Computed values

crystal; space group; system; method; density of states within about 0.4 eV of the Fermi level [states/eV per atom]
Ti₂WTa₂C₅; R3m; neutral carbon vacancy (V_{C}) (next to 3 Ta and 3 W), 40-atom supercell; DFT-HSE06; 0.268